* hexagonal Ga3Pt2Sr in #191: DFT-HSE06 compression modulus 104 GPa
* tetragonal Co2BaGeP in #107: MACE-MPA-0 (machine-learned potential) compression modulus 80 GPa
* ZrHf2NbN4 in P4/mmm: DFT-PBEsol compression modulus 288 GPa
* tetragonal Cu2NiSi in #139: vdW-DF3-opt2 compression modulus 180 GPa
* Au2Ag8InSn in Cm: DFT-r2SCAN compression modulus 98 GPa
* orthorhombic AlVNb6 in #65: PET-MAD-S 1.6 (machine-learned potential) compression modulus 137 GPa
* WAg5 in R32: MACE-MPA-0 (machine-learned potential) compression modulus 114 GPa
* trigonal BeSrPH in #156: DFT-PBEsol compression modulus 70 GPa
* tetragonal InAg2BS4 in #82: DFT-PBEsol compression modulus 79 GPa
* monoclinic NbTaAs2 in #7: PET-OMat-S (machine-learned potential) compression modulus 168 GPa
* Li2GaBO4 in I-4: DFT-PBEsol compression modulus 120 GPa
* orthorhombic Al2ZrHf in #38: DFT-PBEsol compression modulus 118 GPa
* rhombohedral V3NbTa2 in #166: DFT-PBEsol compression modulus 206 GPa
* PtCuGa2 in I-4m2: PET-OMat-S (machine-learned potential) compression modulus 129 GPa
* monoclinic NiCd5O6 in #12: DFT-PBEsol compression modulus 151 GPa
* EuLa2O4I in P4/mmm: DFT-PBEsol compression modulus 58 GPa
* LaYS2 in P4/mmm: DFT-PBEsol compression modulus 95 GPa
* rhombohedral ScCsTe2 in #160: DFT-PBEsol compression modulus 32 GPa
* monoclinic AlHF2 in #15: DFT-PBEsol compression modulus 34 GPa
* tetragonal In2BP3 in #119: PET-OMAD-S (machine-learned potential) compression modulus 85 GPa
* monoclinic Sn2SiGe3 in #8: PET-MAD-S 1.6 (machine-learned potential) compression modulus 56 GPa
* cubic TiHf3C4 in #221: DFT-HSE06 compression modulus 249 GPa
* cubic OsSrBaH6 in #216: DFT-PBEsol compression modulus 50 GPa
* rhombohedral InLu2Se in #166: PET-MAD-S 1.6 (machine-learned potential) compression modulus 64 GPa
* monoclinic ThSrBr6 in #12: PET-MAD-S 1.6+D3(BJ) (machine-learned potential) compression modulus 15 GPa
* tetragonal Au3Sc2Ca in #123: DFT-PBEsol compression modulus 91 GPa
* rhombohedral Zn3AuCa2 in #166: DFT-HSE06 compression modulus 55 GPa
* orthorhombic NiIrMo2 in #47: DFT-PBEsol compression modulus 299 GPa
* hexagonal GaTi4Ge in #187: PET-MAD-S 1.6 (machine-learned potential) compression modulus 126 GPa
* BaCu2In in R-3m: DFT-PBEsol compression modulus 50 GPa
* cubic ZnAg2Sc in #225: DFT-PBEsol compression modulus 103 GPa
* orthorhombic FeCoB2 in #38: DFT-PBEsol compression modulus 314 GPa